First-principles data

Hf substituted for one Ti atom 2.2 Å below the TiN(100) surface by rev-vdW-DF2 (remark: this method missed its lab check on pure metals) => formation energy of substitutional Hf on the Ti site (referenced to the elemental solids) 0.48 eV, impurity segregation energy, E(this site) − E(same site type 4.2 Å deep) 0.23 eV
Ta in place of one Si atom 0.4 Å below the Sc-terminated ScSi(010) surface, axes c < a < b by r2SCAN+rVV10 on rescaled rev-vdW-DF2 geometries (remark: the same calculation in rev-vdW-DF2 missed its lab check on pure metals) => formation energy of substitutional Ta on the Si site (referenced to the elemental solids) 3.91 eV
Ge on Ta's site in amorphous Ru37Ta37N26, mean over sites by RPBE on r2SCAN geometries (remark: not checked against measurements; a learned potential made the glass; only 2 sites gave a value) => substitutional defect formation energy (bulk Ge and bulk Ta reservoirs) 2.01 eV
amorphous Cu₅₀Zr₅₀ with one Cu atom replaced by B, avg. over sites by PBEsol on r2SCAN geometries (remark: not checked against measurements; a learned potential made the glass) => substitutional defect formation energy (bulk B and bulk Cu reservoirs) -0.21 eV
substitutional vanadium on an tantalum site in a-Ir₄₅Ta₅₅, avg. over sites by RPBE on r2SCAN geometries (remark: not checked against measurements; a learned potential made the glass; only 2 sites gave a value) => substitutional defect formation energy (bulk V and bulk Ta reservoirs) -0.22 eV
Hf_Co in CoSi₂(110) (top surface layer, Co/Si-terminated), hafnium relaxes away from the ideal site by BEEF-vdW on rescaled rev-vdW-DF2 geometries (remark: the same calculation in rev-vdW-DF2 missed its lab check on pure metals) => ΔE for host + Hf(s) → host with Hf replacing one Co + Co(s, ferromagnetic) 0.42 eV, impurity segregation energy, E(this site) − E(same site type 3.8 Å deep) -1.76 eV
amorphous W₅₀Si₂₀N₃₀ with one W atom replaced by Ta, avg. over sites by DFT (r2SCAN) (remark: not checked against measurements; a learned potential made the glass) => substitutional defect formation energy (bulk Ta and bulk W reservoirs) -1.22 eV
TiSi(210) slab with one Hf atom substituted at the Ti site 0.4 Å below its Si/Ti-terminated surface, cell axes ordered b < c < a by rev-vdW-DF2 (remark: this method missed its lab check on pure metals) => formation energy of substitutional Hf on the Ti site (referenced to the elemental solids) 0.15 eV, impurity segregation energy, E(this site) − E(same site type 5.1 Å deep) 0.04 eV
Si-terminated ZrSi₂(021) surface with one Si atom at 5.6 Å depth replaced by S, lattice constants c < a < b by BEEF-vdW on rescaled rev-vdW-DF2 geometries (remark: the same calculation in rev-vdW-DF2 missed its lab check on pure metals) => substitution energy of S for Si (S referenced to gas-phase H₂S minus H₂, Si to solid Si) 0.26 eV
I in place of one Al atom in the top plane of the Al/Ru-terminated RuAl(110) surface, I relaxes off the site by r2SCAN+rVV10 on rescaled rev-vdW-DF2 geometries (remark: the same calculation in rev-vdW-DF2 missed its lab check on pure metals; the slab may have a lower magnetic state) => substitution energy of I for Al (I referenced to gas-phase HI minus ½ H₂, Al to solid Al) 0.29 eV, impurity segregation energy, E(this site) − E(same site type 4.2 Å deep) -2.99 eV
Ru(101̄1) with one Ru atom 0.3 Å below the surface replaced by As by rev-vdW-DF2 (remark: this method missed its lab check on pure metals) => substitutional impurity formation energy (μ_As set by gaseous AsH₃ minus 3/2 H₂, μ_Ru by bulk solid Ru) -2.13 eV, impurity segregation energy, E(this site) − E(same site type 4.4 Å deep) -2.13 eV
Hf on one N site 4.8 Å below the N-terminated ε-TaN(101̄1) surface, hafnium relaxes away from the ideal site by r2SCAN+rVV10 on rescaled rev-vdW-DF2 geometries (remark: the same calculation in rev-vdW-DF2 missed its lab check on pure metals; metastable, as a structure with a displaced host atom lies over 1 eV lower) => E_f(Hf_N) with μ_Hf from bulk Hf and μ_N = E(NH₃, g) − 3/2 E(H₂) 11.34 eV
Al-terminated NiAl(100) surface with one Al atom at 2.9 Å depth replaced by Zn by r2SCAN+rVV10 on rescaled rev-vdW-DF2 geometries (remark: the same calculation in rev-vdW-DF2 missed its lab check on pure metals; the clean slab may be magnetic) => formation energy of substitutional Zn on the Al site (referenced to the elemental solids) 0.72 eV
δ-Ni₂Si(100) slab with one atom of its terminating Ni plane replaced by H, b < a < c setting, H off-centre in the vacancy, vacancy formation included by rev-vdW-DF2 (remark: this method missed its lab check on pure metals; the clean slab may be magnetic) => E_sub(H_Ni), references ½ H₂ gas and FM solid Ni 0.26 eV
amorphous Ni₅₀Zr₅₀ with one Zr atom replaced by P, avg. over sites by RPBE on r2SCAN geometries (remark: not checked against measurements; a learned potential made the glass; only 2 sites gave a value) => substitutional defect formation energy (bulk P and bulk Zr reservoirs) -0.97 eV
Ti₅Si₃(0001) slab with one Ir atom substituted at the Ti site 3.8 Å below its Si/Ti-terminated surface by rev-vdW-DF2 (remark: this method missed its lab check on pure metals) => formation energy of substitutional Ir on the Ti site (referenced to the elemental solids) -0.23 eV
amorphous Ni₅₀Ta₅₀ with one Ni atom replaced by B, avg. over sites by PBEsol on r2SCAN geometries (remark: not checked against measurements; a learned potential made the glass; only 2 sites gave a value) => substitutional defect formation energy (bulk B and bulk Ni reservoirs) 0.18 eV
amorphous W₄N with one W atom replaced by Zn, avg. over sites by DFT (r2SCAN) (remark: not checked against measurements; a learned potential made the glass) => substitutional defect formation energy (bulk Zn and bulk W reservoirs) 0.43 eV
amorphous W₅₀Si₂₀N₃₀ with one W atom replaced by Zn, avg. over sites by DFT (r2SCAN) (remark: not checked against measurements; a learned potential made the glass; the glass settled further at some sites) => substitutional defect formation energy (bulk Zn and bulk W reservoirs) 1.04 eV
indium replacing one titanium atom 4.6 Å below the C54 TiSi₂(131) surface terminated by silicon and titanium, c > b > a cell setting by BEEF-vdW on rescaled rev-vdW-DF2 geometries (remark: the same calculation in rev-vdW-DF2 missed its lab check on pure metals) => substitutional impurity formation energy (μ_In set by gaseous InH₃ minus 3/2 H₂, μ_Ti by bulk solid Ti) 1.94 eV
amorphous Ni₅₀Ta₅₀ with one Ta atom replaced by Li, avg. over sites by DFT (r2SCAN) (remark: not checked against measurements; a learned potential made the glass; only 2 sites gave a value) => substitutional defect formation energy (bulk Li and bulk Ta reservoirs) 0.63 eV
amorphous MoN with one Mo atom replaced by La, avg. over sites by RPBE on r2SCAN geometries (remark: not checked against measurements; a learned potential made the glass) => substitutional defect formation energy (bulk La and bulk Mo reservoirs) -0.24 eV
Si-terminated NiSi₂(111) surface with one Si atom at 3.0 Å depth replaced by Ir by r2SCAN+rVV10 on rescaled rev-vdW-DF2 geometries (remark: the same calculation in rev-vdW-DF2 missed its lab check on pure metals) => formation energy of substitutional Ir on the Si site (referenced to the elemental solids) 0.37 eV, impurity segregation energy, E(this site) − E(same site type 4.6 Å deep) 0.30 eV
Pd on Zr's site in amorphous ZrB2, mean over sites by RPBE on r2SCAN geometries (remark: not checked against measurements; a learned potential made the glass) => substitutional defect formation energy (bulk Pd and bulk Zr reservoirs) 1.68 eV